DFT results

hybrid DFT (HSE06) run on ZnCdSn2O6 (R32) (remark: doubtful: the cell and its end members may not have kept one structure) finished: energy of mixing ΔE_mix (reference states: CdSnO3 and ZnSnO3, both in space group R-3c) = 21.28 meV per atom